We ran r²SCAN+rVV10 on CsI2 (No. 139) and found that its electron effective mass m* is 1.10 mₑ. We ran r2SCAN on Co3FeS4 (No. 215) and found that its spontaneous magnetization is 0.24 T and its spin polarisation P(EF) is -100 %. We ran HSE06 on RbBe2CrF8 (No. 148) and found that its calculated bandgap is 6.05 eV. We ran r²SCAN+U on RbNa2UBr6 (No. 146) and found that its magnetic moment per atom is 0.30 μ_B/atom. When Ir2PtGe4 (No. 12) is calculated with r2SCAN, the intraband plasma frequency is 3.89 eV, the RMS Fermi velocity is 6.29 ×10⁵ m/s, the product of resistivity and mean free path is 22.1 ×10⁻¹⁶ Ω m², the smallest intraband plasma frequency is 2.55 eV, the maximum Drude plasma frequency is 5.43 eV and the ρλ along the most favorable axis is 11.8 ×10⁻¹⁶ Ω m². When perovskite MnSnO3 (No. 62) is calculated with r²SCAN+U, the energy above the convex hull is 28 meV per atom, the crystal density is 6.41 g/cm^3 and the energy of formation including the spin-orbit interaction is -1.950 eV per atom. We ran r2SCAN on Cs3(B12H12)Cl (No. 166) and found that its Vzz(Cs) is -4.95 ×10²¹ V/m², its quadrupole asymmetry parameter for cesium is 0.06, its Cs quadrupolar coupling constant CQ (absolute value) is 0.411 MHz, its highest pure quadrupole resonance frequency of cesium is 0.088 MHz, its Vzz(Cl) is -0.31 ×10²¹ V/m² and its quadrupole asymmetry parameter for chlorine is 0.00. When BiOF (No. 62) is calculated with r²SCAN+rVV10 shifted to the HSE06 gap, the n∞ is 2.16, the high-frequency dielectric constant is 4.67, the n(589 nm) is 2.22, the birefringence in the long-wavelength limit is 0.099, the refractive-index anisotropy at 589 nm is 0.104 and the Abbe no. is 27. As measured, BiOF (zavaritskite, P4/nmm) has a refractive index of 2.213 (at 589 nm). When KHg2PdF8 (No. 2) is calculated with r²SCAN shifted to the HSE06 gap, the refractive index at 589 nm for light polarized at 11° to a is 1.65, the refractive index at 589 nm for light polarized at 42° to b is 1.74 and the refractive index at 589 nm for light polarized at 48° to b is 1.80. We ran r²SCAN+rVV10 on InNF (C2/m) and found that its linear pressure coefficient of Eg is -214 meV/GPa, its calculated band gap volume deformation potential is 1.63 eV, its calculated direct band gap deformation potential ∂Eg,dir/∂ln V is 4.96 eV and its bulk modulus is 7.6 GPa. When Au2TiAl (No. 225) is calculated with r2SCAN, the 400–700 nm absorption cross section per volume of a sphere in water in the small-particle limit is 12 μm²/μm³ and the 700–1350 nm absorption cross section per volume of a sphere in water in the small-particle limit is 7.2 μm²/μm³. When CaFePN (No. 129) is calculated with r2SCAN, the spontaneous magnetization is 0.31 T and the spin polarisation P(EF) is -55 %. We ran r2SCAN on CaIn6Sn (No. 123) and found that its Vzz(Sn) is -4.34 ×10²¹ V/m² and its quadrupole asymmetry parameter for tin is 0.00. We ran r2SCAN on BaGd2O4 (Pnma) and found that its 2p-projected electron count per O site in the occupied bands is 5.0 and its barycentre of the filled part of the O 2p band referenced to the valence band edge Ev is -1.40 eV. When BaPd2InSn (No. 129) is calculated with r2SCAN, the 400–700 nm absorption cross section per volume of a sphere in water in the small-particle limit is 34 μm²/μm³ and the 700–1350 nm absorption cross section per volume of a sphere in water in the small-particle limit is 5.6 μm²/μm³. When SrAuSi (No. 198) is calculated with r2SCAN, the calculated band gap with SOC is 0.00 eV. When C26H20MnN10O4S2 (No. 2) is calculated with r²SCAN+rVV10, the electron effective mass at 7° from the normal to the bc plane is 2.7 mₑ, the me* (18° from [001]) is 5.0 mₑ and the electron effective mass at 18° from the normal to the ac plane is 18 mₑ. When Sc2PdO (No. 12) is calculated with r2SCAN, the ΔHf is -1.98 eV per atom. We ran r2SCAN on Na2SrSnS4 (No. 161) and found that its hole eff. mass (ab plane) is 5.2 mₑ and its effective hole mass along the crystallographic c axis is 3.8 mₑ. When Li4FeVTe2O12 (No. 1) is calculated with r²SCAN+U shifted to the HSE06 gap, the threshold energy for direct absorption of 1 per micrometer is 2.92 eV, the calculated absorption onset relative to the band gap is 0.19 eV, the threshold energy for direct absorption of 10 per micrometer is 3.38 eV, the 589 nm absorption coefficient due to k-conserving transitions is 0.00 per μm and the theoretical maximum power conversion efficiency of a 0.5 μm thick solar cell from direct absorption is 5.5 %. When Rb2CeScS4 (P2/m) is calculated with r²SCAN+rVV10 shifted to the HSE06 gap, the index of refraction at 589 nm for light polarized perpendicular to the ab-plane is 2.04, the index of refraction for b-polarized light (589 nm) is 2.18 and the real part of the refractive index for E ∥ a at 589 nm is 2.18. When LaRhGe2Si (I4mm) is calculated with r2SCAN, the ΔHf is -0.81 eV per atom. When BaSrZnS3 (No. 62) is calculated with r²SCAN+rVV10, the 5p-projected electron count per Ba site in the occupied bands is 6.0, the barycentre of the filled part of the Ba 5p band referenced to the valence band edge Ev is -11.59 eV, the 3d-projected electron count per Zn site in the occupied bands is 10, the barycentre of the filled part of the Zn 3d band referenced to the valence band edge Ev is -6.03 eV, the 3p-projected electron count per S site in the occupied bands is 5.4 and the barycentre of the filled part of the S 3p band referenced to the valence band edge Ev is -1.48 eV. We ran r2SCAN on PdPtCu2 (No. 160) and found that its optical dielectric constant (real part, 633 nm) is -11 and its imaginary part of the relative permittivity at 633 nm is 18.